Calculated properties

Crystal	Symmetry	Case	Functional	Remark	Result
amorphous mixed oxide of indium, gallium and zinc in the atomic proportions 2:3:1	-	H atom (neighbours Ga at 1.61 Å (which has 3 O), In at 2.08 Å (5 O); nearest O at 2.65 and 2.67 Å) at an O vacancy with one H 3.3 Å away (charge 0; as H on metal; the missing O was bonded to 2 In, 1 Ga and 1 Zn; the metals nearest to the vacant site are In at 1.9 Å, In at 2.0 Å, In at 2.6 Å, In at 2.8 Å and Ga at 3.4 Å)	r2SCAN meta-GGA	a learned potential made the glass; this form is never the stable one in HSE06	s contribution to the local spin moment in the PAW sphere 0.003 electrons
fluorite calcium fluoride	-	O_F defect, overall spin moment 1 μB when the defect charge is +2, 0 μB when it is +1	DD-r2SCAN	such values missed their lab check	emission linewidth at 0 K for electron capture by the +2 charge state 0.70 eV; FWHM at 0 K of the luminescence from hole capture by a centre of charge +1 0.63 eV
Ga-Zn-O in the amorphous phase (Ga:Zn at. ratio 1:5)	-	O atom (neighbours Ga at 1.88 Å (which has 4 O), Ga at 1.93 Å (3 O), Zn at 2.07 Å (4 O), Zn at 2.09 Å (4 O); 3.27 Å from the defect) at an O vacancy holding one H (charge 0; as H on metal; the missing O was bonded to 1 Ga and 2 Zn; nearest metals Ga at 1.8 Å, Zn at 1.9 Å, Zn at 1.9 Å, Zn at 3.2 Å and Zn at 3.3 Å)	HSE06 on r2SCAN geometries	not checked against measurements; a learned potential made the glass; it may ionize in a larger cell; this form is never the stable one in HSE06	isotropic hyperfine interaction constant of the ¹⁷O nucleus -105 MHz; smallest-magnitude principal value of the ¹⁷O hyperfine tensor -94.0 MHz; principal ¹⁷O hyperfine coupling constant of intermediate magnitude -95.0 MHz; ¹⁷O hyperfine principal value (largest in magnitude) -125 MHz
Si-rich a-SiN:H (13% H) containing one added Sn atom	-	averaged over the lowest-energy site in each cell	DD-PBE0 on r2SCAN geometries	not checked against measurements; the glass is a bond-switching model; a charge between them is left out, as it didn't stay on the guest	(4+/2+) defect level above the top of the valence band 0.06 eV
the reaction Rh(hfac)(CO)2* → Rh(hfac)(CO)* + CO* on Rh(111) precovered with 7.6 O per nm²	-	1.57 nm² cell, hfac: hexafluoroacetylacetonate	r2SCAN+rVV10//rev-vdW-DF2	the same calculation in rev-vdW-DF2 missed its lab check on clean surfaces' barriers; the layer rearranges into a higher form than its reference, and a lower one may exist; the layer has a lower arrangement that the search missed; the search may have missed a lower arrangement of the layer; the slab's lower magnetic state isn't used	forward barrier E_a,fwd, referenced to the adsorbed reactant 0.47 eV
GaN (gallium nitride)	-	Al_Ga-Mn_Ga pair, charge 0, spin 2, about Cs symmetry, nucleus: N with 1 Al at 1.87 Å, 2 Ga at 1.94 Å and 1 Mn at 2.02 Å, 2.02 Å from the atom with the most spin	HSE06 hybrid DFT	-	isotropic hyperfine parameter A_iso of ¹⁴N 2.65 MHz; nitrogen-14 anisotropic hyperfine parameter (A∥ − a)/2 0.66 MHz; ¹⁴N quadrupole coupling constant e²qQ/h -1.37 MHz; electric field gradient asymmetry parameter 0.22; local spin population from Voronoi analysis 0.062 electrons; atomic s spin population ρ_s (PAW sphere) 0.003 electrons
cubic yttrium oxide	-	Ca_Y-Hf_Y pair, charge +1, spin 1/2, on the Y site with 6 O at a mean 2.28 Å and the Y site with 6 O at a mean 2.28 Å, about C1 symmetry, nucleus: O with 3 Y at 2.24 to 2.29 Å and 1 Ca at 2.35 Å, 2.95 Å from the atom with the most spin	PBEsol on HSE06 geometries	-	isotropic ¹⁷O HFCC -1.77 MHz; electron–nuclear dipolar coupling constant T for ¹⁷O (A∥ = A_iso + 2T) -7.45 MHz; ¹⁷O nuclear quadrupole coupling e²Qq/h 0.96 MHz; local spin population from Voronoi analysis 0.050 electrons
gaseous TeEtF	-	name: ethylfluorotellurium	binary-encounter-Bethe (BEB) theory on G0W0 levels//ωB97X-D3(BJ)	not checked against measurements	electron ionization (EI) cross-section peak energy 71 eV
nitrided SiO2 on Si(001)	-	added N atom (bonded to 3 Si at 1.70 to 1.93 Å; 0.6 Å into the Si from the interface) at a regular Si-Si bond with added N (charge -1; 1.0 Å into the Si from the interface) in a stack	r2SCAN ΔSCF on HSE06 geometries	atoms' shifts narrowly missed their lab check; one small model of the interface	N 1s BE (vs. Si VBM, calibrated to one measured peak) 395.81 eV
Si0.5Ge0.5(100), with OH on each dimer's Si and H on its Ge, on alternate sides of the row	-	band of the Ge-H stretch of GeH bonded to three Si (one mode per cell) at the reacting site before the step O-H* + HfCl4 → O-HfCl3* + HCl, 1.2 nm² cell	r2SCAN+rVV10	one random arrangement of the alloy	average interatomic distance in the bonds that stretch 1.544 Å; bond-projected interatomic force constant in Cartesian coordinates 14.6 eV/Å²
(111) face of silicon with one chlorine atom bonded to each outermost atom	-	recoil ejection of Si from the surface, one trajectory following a 14.1 eV push of Si directly away from the surface along its normal, 4 Si-Si bonds holding it, 2.83 Å beneath the uppermost atom, 1.15 nm² cell at 0 K	r2SCAN molecular dynamics	-	atomic-sphere-projected spin magnetic moment of the silicon at 49.03 fs into the trajectory 0.03 Bohr magnetons; atomic-sphere-projected spin magnetic moment of the silicon at 57.19 fs into the trajectory 0.02 Bohr magnetons; atomic-sphere-projected spin magnetic moment of the silicon at 67.77 fs into the trajectory 0.14 Bohr magnetons; atomic-sphere-projected spin magnetic moment of the silicon at 80.15 fs into the trajectory 0.26 Bohr magnetons; atomic-sphere-projected spin magnetic moment of the silicon at 92.57 fs into the trajectory 0.34 Bohr magnetons; atomic-sphere-projected spin magnetic moment of the silicon at 110.62 fs into the trajectory 0.46 Bohr magnetons
In-Zn-O in the amorphous phase (In:Zn at. ratio 1:2)	-	O atom (bonded to 3 In and 1 Zn; 3.41 Å from the defect) at an O vacancy (charge 0; the missing O was bonded to 4 Zn; nearest metals Zn at 1.6 Å, Zn at 1.7 Å, Zn at 1.8 Å, Zn at 2.4 Å and Zn at 3.4 Å)	HSE06 on r2SCAN geometries	such values missed their lab check; a learned potential made the glass	¹⁷O C_Q -1.90 MHz
trigonal Ta₂N (ditantalum nitride)	P3̄1m	diffusion of interstitial Br, highest-D direction, (001) in-plane	r2SCAN+rVV10 + harmonic transition-state theory on rescaled r2SCAN geometries and vibrations	not checked against measurements; the lowest interstitial has a host atom off its site, which may take a high barrier to reach; in the undisturbed crystal it would dissolve less, bind to vacancies more strongly and perhaps move faster; the small cell strains the interstitial, raising its energy; the small cell strains the saddle, raising its energy; most of the impurity would be trapped at vacancies, so a measured diffusivity would be lower; reaching this path from the most stable site may cost more	log10 of the diffusion coefficient in m²/s at 100 °C -16.1; log10 of the diffusion coefficient in m²/s at 400 °C -12.3; log10 of the diffusion coefficient in m²/s at 800 °C -10.5; activation energy for diffusion from the Arrhenius slope at 400 °C 0.63 eV; log₁₀[D₀/(m² s⁻¹)] at 400 °C -7.6
hydroxylated wurtzite ZnO(101̄0) bearing terminal OH, bridging OH and H₂O at 3.0, 3.0 and 3.0 per nm² respectively	-	surface Zn atom (bonded to 4 O, and to O of the adsorbate; 1.3 Å below the adsorbate-free surface's top heavy atom) beside reacted hexafluoroacetylacetone (enol) (split into C5HF6O2 (on Zn) and H (on O)), at a coverage of 0.75/nm²	r2SCAN on r2SCAN+rVV10 geometries	other products may be lower	net Bader charge of the zinc atom in the ground state 1.39 e; Bader charge of Zn with the core hole (hole charge included) 1.99 e
amorphous Ga-Zn oxide (Ga:Zn = 1:2)	-	Zn atom (bonded to 5 O; 4.00 Å from the defect) at interstitial H (charge -1; as H on metal; nearest metals Zn at 1.6 Å, Zn at 1.7 Å, Ga at 2.5 Å, Zn at 2.9 Å and Zn at 2.9 Å)	LAK on r2SCAN geometries	such values missed their lab check; a learned potential made the glass; usually not the lowest form at this charge; includes a lasting rearrangement of the glass; the sign means little, as η is near 1	⁶⁷Zn NMR quadrupolar coupling parameter C_Q 31.1 MHz
oxygen-vacancy–sulfur complex near the interface of an amorphous SiO₂ film on amorphous InGaZnO₄	-	3.3 Å deep in a-InGaZnO₄, measured from interface 1	HSE06 hybrid DFT	one site in one model; a metastable level; this method missed its lab check	(+1/0) charge transition level above the VBM of amorphous InGaZnO₄ 1.17 eV